DFT results

We ran BEEF-vdW on Vac_Mg⁰ (site 1 of 3) in Mg5Rh4In [P4/mmm] (40-atom cell) and found that its density of states within about 0.4 eV of the Fermi level is 0.652 states/eV per atom. We ran DFT-PBEsol on Vac_As⁰ (next to 6 Fe and 3 Ni) in FeNiAs [P31m] (27-atom cell, from the pure elements) (remark: not the ground state) and found that its defect formation energy is 2.07 eV.